Simulation summary

bare Si(111), with adatoms and rest atoms (2×2), surface Si atom (bonded to 3 Si, and to Zr of the adsorbate; 0.3 Å above the adsorbate-free surface's top heavy atom) beside reacted ZrCl4 (split into Cl3Zr (on Si) and Cl (on Si)), coverage 0.65 per nm² by r2SCAN ΔSCF on r2SCAN+rVV10 geometries (remark: its lab check passed, but had no case like this; the real surface's full reconstruction is left out; other products may be lower) → core-level Si 2p3/2 binding energy (from the vacuum level of the adsorbate-free surface, calibrated to one measured line) 104.44 eV, core-level Si 2p3/2 binding-energy shift (relative to the substrate's own line) 0.36 eV, initial-state part of the Si 2p3/2 shift (relative to the substrate's own line) 0.45 eV, final-state (screening) part of the Si 2p3/2 shift (relative to the substrate's own line) -0.09 eV
fluorinated ZnO(10-10) (wurtzite) with F at 11.9 per nm², Si atom (in C3H9Si; bonded to 3 C, and to F of the surface) of reacted SiMe3Cl (split into C3H9Si (on F) and Cl (on Zn)), adsorbed at an areal density of 0.75/nm² by PBEsol ΔSCF on r2SCAN+rVV10 geometries (remark: its lab check passed, but had no case like this; the surface is metastable, as it has a lower form; other products may be lower) → core-level Si 2p3/2 binding energy (from the vacuum level of the adsorbate-free surface, calibrated to one measured line) 107.06 eV
pristine C54 TiSi2(001), surface Si atom (bonded to Si and 4 Ti, and to Ti of the adsorbate; 0.1 Å below the adsorbate-free surface's top heavy atom; one of 2 alike) beside intact adsorbed TiBr4, adsorbed at an areal density of 0.64/nm² by PBEsol ΔSCF on r2SCAN+rVV10 geometries (remark: its lab check passed, but had no case like this; the thin slab distorts; the surface is metastable, as it has a lower form; partly dissociated, with a bond stretched by over 18%) → core-level Si 2p3/2 binding energy (from the Fermi level, calibrated to one measured line) 99.16 eV, core-level Si 2p3/2 binding-energy shift (relative to the substrate's own line) 0.00 eV
bare β-Si3N4(0001), surface Si atom (bonded to 3 N, and to C of the adsorbate; 0.1 Å below the adsorbate-free surface's top heavy atom) beside reacted C2H6 (split into C2H5 (on Si) and H (on N)), coverage 0.67 per nm² by r2SCAN ΔSCF on r2SCAN+rVV10 geometries (remark: its lab check passed, but had no case like this; the surface is metastable, as it has a lower form; other products may be lower) → core-level Si 2p3/2 binding energy (from the vacuum level of the adsorbate-free surface, calibrated to one measured line) 105.90 eV, core-level Si 2p3/2 binding-energy shift (relative to the substrate's own line) -0.90 eV, initial-state part of the Si 2p3/2 shift (relative to the substrate's own line) -0.93 eV, final-state (screening) part of the Si 2p3/2 shift (relative to the substrate's own line) 0.03 eV
H/Ge(111) (1 ML, one H on each top Ge), Si atom (in C3H9Si; bonded to 3 C, and to Ge of the surface) of the adsorbed product of the step Ge-H* + SiMe3(NMe2) → Ge-SiMe3* + HNMe2, adsorbed at an areal density of 0.80/nm² by r2SCAN ΔSCF on r2SCAN+rVV10 geometries (remark: its lab check passed, but had no case like this; the product may have lower forms) → core-level Si 2p3/2 binding energy (from the vacuum level of the adsorbate-free surface, calibrated to one measured line) 104.55 eV
bare, unpassivated (100) TiN, Si atom (bonded to 4 O, and to N of the surface) of intact adsorbed Si(OEt)4, adsorbed at an areal density of 0.86/nm² by PBEsol ΔSCF on r2SCAN+rVV10 geometries (remark: its lab check passed, but had no case like this; the hole is probably overscreened in this small cell) → core-level Si 2p3/2 binding energy (from the Fermi level, calibrated to one measured line) 102.82 eV
Si-terminated bare CoSi2(111) surface (outermost trilayer Si-Co-Si), Si atom (in I2Si; bonded to 2 I, and to Co and Si of the surface) of reacted SiI4 (split into I2Si (on Co and Si) and 2 × I (on Co and Si)), adsorbed at an areal density of 0.91/nm² by PBEsol ΔSCF on r2SCAN+rVV10 geometries (remark: its lab check passed, but had no case like this; other products may be lower) → core-level Si 2p3/2 binding energy (from the Fermi level, calibrated to one measured line) 100.25 eV, core-level Si 2p3/2 binding-energy shift (relative to the substrate's own line) 0.68 eV
α-cristobalite SiO2(101) with 4.9 Si-H sites per nm², surface Si atom (bonded to 3 O, and to O of the adsorbate; 0.1 Å below the adsorbate-free surface's top heavy atom) beside reacted O2 (turned into HO2 (with H from the slab, on Si)), adsorbed at an areal density of 0.61/nm² by PBEsol ΔSCF on r2SCAN+rVV10 geometries (remark: its lab check passed, but had no case like this; other products may be lower) → core-level Si 2p3/2 binding energy (from the vacuum level of the adsorbate-free surface, calibrated to one measured line) 108.13 eV, core-level Si 2p3/2 binding-energy shift (relative to the substrate's own line) 0.00 eV